First-principles data

Q: What does DFT-r2SCAN give for amorphous Al60Ti40 (begun with parallel moments) (remark: a learned potential made the glass)?
A: The net magnetic moment is 0.05 μB/atom.